Q: What does ωB97X-D3(BJ) give for gaseous Se(NMe2)2⁺ (doublet, cation of: bis(dimethylamido)selenium)?
A: The min. Se-N distance (centre to ligand) is 1.743 Å, the longest Se(center)–N(ligand) distance is 1.813 Å and the N–Se–N valence angle is 105 °.

Q: What does PBE0-D3(BJ) give for gaseous Se(NEt2)2?
A: The minimum Se-N distance from the central atom to a ligand is 1.836 Å, the largest Se-N separation between central Se and a ligand N is 1.853 Å, the partial charge on the central Se from IAO population analysis is 0.41 e and the q_Bader(Se), central atom is 0.69 e.